{"compound": "GaInCr2O8", "space_group": "Imm2, no. 44", "system": "on the lattice of Mo2InGaO8", "method": "rVV10", "density of states within about 0.4 eV of the Fermi level [states/eV per atom]": 0.388, "spin polarisation near the Fermi level [%]": 96.98, "largest spin moment on one atom [μB]": 1.501}
{"compound": "Pt4SiGe3", "space_group": "Pm", "method": "r²SCAN", "density of states within about 0.4 eV of the Fermi level [states/eV per atom]": 0.249, "highest zone-centre vibration of the computed cell [cm⁻¹]": 376.2, "energy of mixing from PtSi and PtGe in the Pnma structure [meV/atom]": 3.347}